r²SCAN gives Mg2HfIn3 [Cmmm] an ε2^inter(0.5 eV) of 32, an ε2^inter(0.75 eV) of 27, an ε2^inter(1 eV) of 28, an ε2^inter(1.25 eV) of 42, an ε2^inter(1.5 eV) of 38 and an ε2^inter(2 eV) of 31. r²SCAN+rVV10 gives BaCaAsH [P63mc, #186] an effective mass of electrons of 1.20 mₑ.